CuGaS2 (No. 156) by DFT-PBE → density of states within about 0.2 eV of the Fermi energy 0.110 states/eV per atom
Al (Im-3m) by DFT (r2SCAN) → density of states within about 0.2 eV of the Fermi energy 0.384 states/eV per atom, ⟨vF⟩ 16.79 10⁵ m/s
Zr2AlC MAX phase by DFT-PBEsol → density of states within about 0.2 eV of the Fermi energy 0.339 states/eV per atom
Nb2AlC MAX phase (P63/mmc), -0.8% biaxial strain in the (11-20) plane by DFT-PBEsol → density of states within about 0.2 eV of the Fermi energy 0.386 states/eV per atom, energy relative to the unstrained structure 2.133 meV/atom, mean in-plane stress (negative in compression) -2.961 GPa
BaSrMgReO6 (No. 216), +1.5% uniaxial strain along [001] by PW91 → density of states within about 0.2 eV of the Fermi energy 0.391 states/eV per atom, DOS spin polarization near EF 78.42 %, maximum local spin moment 0.661 μ_B
Ag5CuSn2 (No. 25), -1.5% uniaxial strain along [100] by DFT-PBE → density of states within about 0.2 eV of the Fermi energy 0.290 states/eV per atom, energy relative to the unstrained structure 0.895 meV/atom, uniaxial stress σ (positive in tension) -0.955 GPa
WVSiN (No. 25) by DFT (LDA) (remark: doubtful) → density of states within about 0.2 eV of the Fermi energy 0.544 states/eV per atom, ⟨vF⟩ 2.771 10⁵ m/s
rhombohedral Sb, at 6 GPa by DFT-PBEsol (remark: doubtful) → density of states within about 0.2 eV of the Fermi energy 0.151 states/eV per atom